{"formula": "Na₃CaBiSe₄", "sg": "P-43m", "xc": "DFT (PBEsol)", "remark": "doubtful", "frequency of the lowest Γ-point optical mode (negative values denote imaginary frequencies) [1/cm]": 38.23}
{"formula": "Ta2MoOs", "sg": "Fm-3m", "xc": "DFT (PBE)", "frequency of the lowest Γ-point optical mode (negative values denote imaginary frequencies) [1/cm]": 157.6}
{"formula": "CdHgPBr", "sg": "Pmm2", "case": "uniaxial strain ∥ [010]: +1.5%, transverse dimensions constant", "xc": "DFT (PBEsol)", "frequency of the lowest Γ-point optical mode (negative values denote imaginary frequencies) [1/cm]": 51.99}
{"formula": "2H-WSe2", "sg": "P63/mmc", "case": "-1.5% biaxial strain in the (0001) plane", "xc": "PBE+D3(BJ)", "frequency of the lowest Γ-point optical mode (negative values denote imaginary frequencies) [1/cm]": 28.01}
{"formula": "rutile germanium(IV) oxide", "case": "+1.5% biaxial strain parallel to (110)", "xc": "rigid-ion Morse (force field)", "frequency of the lowest Γ-point optical mode (negative values denote imaginary frequencies) [1/cm]": 203.0}
{"formula": "SnGeSi₂O₈", "sg": "Pm", "xc": "SevenNet-l3i5+D3(BJ) (machine-learned potential)", "frequency of the lowest Γ-point optical mode (negative values denote imaginary frequencies) [1/cm]": 148.7}
{"formula": "Al₄TeSe₂S", "sg": "P3m1", "xc": "PET-OMat-S+D3(BJ) (machine-learned potential)", "frequency of the lowest Γ-point optical mode (negative values denote imaginary frequencies) [1/cm]": 21.15}
{"formula": "Hf2TiO6", "sg": "Immm", "xc": "SevenNet-l3i5 (machine-learned potential)", "frequency of the lowest Γ-point optical mode (negative values denote imaginary frequencies) [1/cm]": -135.0}
{"formula": "Al₄P₂AsSb", "sg": "P-42m", "xc": "DFT (PBE)", "frequency of the lowest Γ-point optical mode (negative values denote imaginary frequencies) [1/cm]": 87.23}
{"formula": "gallium monoselenide (GaSe)", "case": "two-dimensional crystal", "xc": "MACE-MPA-0+D3(BJ) (machine-learned potential)", "frequency of the lowest Γ-point optical mode (negative values denote imaginary frequencies) [1/cm]": 57.71}
{"formula": "gallium(III) antimonide (GaSb)", "case": "biaxially strained by +3% in the (001) plane, cell otherwise fixed", "xc": "DFT (PBE)", "frequency of the lowest Γ-point optical mode (negative values denote imaginary frequencies) [1/cm]": 201.0}
{"formula": "Ga₄PAs₂Sb", "sg": "Pmm2", "xc": "GFN1-xTB (tight binding)", "frequency of the lowest Γ-point optical mode (negative values denote imaginary frequencies) [1/cm]": 38.54}
{"formula": "LaTiAl₄", "sg": "P6/mmm", "case": "uniaxially strained by +3% along [11-20]", "xc": "PET-MAD-S 1.6 (machine-learned potential)", "frequency of the lowest Γ-point optical mode (negative values denote imaginary frequencies) [1/cm]": 104.9}
{"formula": "ordered In₀.₇₅Ga₀.₂₅Sb", "sg": "Cm", "xc": "DFT (PBE)", "frequency of the lowest Γ-point optical mode (negative values denote imaginary frequencies) [1/cm]": 29.40}
{"formula": "Ti₃CoSi₈", "sg": "Pm-3m", "xc": "SevenNet-l3i5 (machine-learned potential)", "frequency of the lowest Γ-point optical mode (negative values denote imaginary frequencies) [1/cm]": -139.6}
{"formula": "wurtzite GaAs", "sg": "P63mc", "xc": "DFT (r2SCAN)", "frequency of the lowest Γ-point optical mode (negative values denote imaginary frequencies) [1/cm]": 60.22}
{"formula": "α-trilithium nitride", "case": "uniaxial strain ∥ [0001]: +1%, transverse dimensions constant", "observed": "unstrained Li3N (P6/mmm): refractive index = 2.12 (at 589 nm, only one index listed)", "xc": "DFT (PBEsol)", "remark": "doubtful", "frequency of the lowest Γ-point optical mode (negative values denote imaginary frequencies) [1/cm]": -99.45, "orientationally averaged electronic relative permittivity εr,∞": 5.997, "long-wavelength refractive index n∞ averaged over polarisation directions": 2.449}
{"formula": "half-Heusler MgCuSb", "xc": "AM05", "frequency of the lowest Γ-point optical mode (negative values denote imaginary frequencies) [1/cm]": 170.7}
{"formula": "Pd₂CoNiGe₂", "sg": "P-6m2", "xc": "PET-OMat-S (machine-learned potential)", "frequency of the lowest Γ-point optical mode (negative values denote imaginary frequencies) [1/cm]": -44.47}
{"formula": "ScBN2", "sg": "P3m1", "xc": "DFT (PBEsol)", "frequency of the lowest Γ-point optical mode (negative values denote imaginary frequencies) [1/cm]": 168.5, "orientationally averaged electronic relative permittivity εr,∞": 7.728}
{"formula": "AsSbSe2Te", "sg": "R3m", "xc": "DFT-LDA", "frequency of the lowest Γ-point optical mode (negative values denote imaginary frequencies) [1/cm]": 59.33}
{"formula": "ordered WGe₀.₅Si₀.₅", "sg": "P-6m2", "xc": "PET-MAD-S 1.6 (machine-learned potential)", "frequency of the lowest Γ-point optical mode (negative values denote imaginary frequencies) [1/cm]": 154.6}
{"formula": "Au₂PdIn", "sg": "P4/mmm", "case": "biaxially strained by -3% in the (001) plane, cell otherwise fixed", "xc": "DFT (PBEsol)", "frequency of the lowest Γ-point optical mode (negative values denote imaginary frequencies) [1/cm]": 88.44}
{"formula": "Ba₃ZrPb₂O₉", "sg": "P4/mmm", "xc": "MACE-MPA-0 (machine-learned potential)", "frequency of the lowest Γ-point optical mode (negative values denote imaginary frequencies) [1/cm]": 48.31}
{"formula": "ordered Ta₀.₅Nb₀.₅N", "sg": "I4₁/amd", "xc": "MACE-MPA-0 (machine-learned potential)", "frequency of the lowest Γ-point optical mode (negative values denote imaginary frequencies) [1/cm]": -190.6}
{"formula": "Sb₂SeTe₂", "case": "two-dimensional crystal", "xc": "PET-MAD-S 1.6+D3(BJ) (machine-learned potential)", "frequency of the lowest Γ-point optical mode (negative values denote imaginary frequencies) [1/cm]": 54.13}
{"formula": "ordered In₀.₅Ga₀.₅S", "case": "two-dimensional crystal, biaxially strained in plane by +2%", "xc": "PET-MAD-S 1.6 (machine-learned potential)", "frequency of the lowest Γ-point optical mode (negative values denote imaginary frequencies) [1/cm]": 53.00}
{"formula": "Si2GeN4", "sg": "P21/m", "case": "+2% uniaxial strain along [010]", "xc": "GFN1-xTB (tight binding)", "frequency of the lowest Γ-point optical mode (negative values denote imaginary frequencies) [1/cm]": 108.8}
{"formula": "Ga₂Al₂P₃As", "sg": "Amm2", "case": "uniaxially strained by -1.2% along [010]", "xc": "DFT (PBE)", "frequency of the lowest Γ-point optical mode (negative values denote imaginary frequencies) [1/cm]": 77.92, "orientationally averaged electronic relative permittivity εr,∞": 9.834, "long-wavelength refractive index n∞ averaged over polarisation directions": 3.136}
{"formula": "NaCu₃O₂", "sg": "R-3m", "xc": "DFT (PBEsol)", "frequency of the lowest Γ-point optical mode (negative values denote imaginary frequencies) [1/cm]": 66.65}
{"formula": "Zr₂PtAg", "sg": "P4/mmm", "xc": "DFT (PBEsol)", "frequency of the lowest Γ-point optical mode (negative values denote imaginary frequencies) [1/cm]": 63.93}
{"formula": "indium(II) telluride (InTe)", "case": "two-dimensional crystal", "xc": "PET-MAD-S 1.6 (machine-learned potential)", "frequency of the lowest Γ-point optical mode (negative values denote imaginary frequencies) [1/cm]": 28.09}